Simulation summary

[a learned potential, quasi-harmonic to first order, on a structure that the potential relaxed and DFT didn't] Y3AlO6 [Cmc21]: direction-averaged linear CTE at 300 K (MLIP) = 7.6 10⁻⁶/K, mean linear thermal expansion coefficient from 300 to 1000 K predicted by a machine-learning potential = 8.8 10⁻⁶/K, Grüneisen γ (300 K, ML potential) = 1.42, constant-volume temperature derivative of pressure at 300 K from a machine-learned force field = 3.43 MPa/K, axial thermal expansivity along a at T = 300 K using a machine-learned force field = 7.9 10⁻⁶/K, b-axis CTE at 300 K (ML potential) = 8.7 10⁻⁶/K